CaBaOSe [P63mc]; DFT (PBEsol); electron band mass 0.32 m₀
Sc3Ga2N5 [R3m]; DFT-LDA; electron band mass 0.25 m₀
AlGaHgSeTe3 [P1]; mBEEF; electron band mass 0.17 m₀
ZnCd2Hg3Te6 [P3m1]; TASK; electron band mass 0.06 m₀
BiPbCsI6 [P312]; TASK (remark: doubtful); electron band mass 2.79 m₀
WAl6O12 [R-3]; DFT (PBEsol) (remark: doubtful); electron band mass 6.08 m₀
Ca2SrSb2 [P-3m1]; r2SCAN meta-GGA; electron band mass 0.60 m₀
Ag2LiRbTe2 [P-3m1]; r2SCAN meta-GGA; electron band mass 0.14 m₀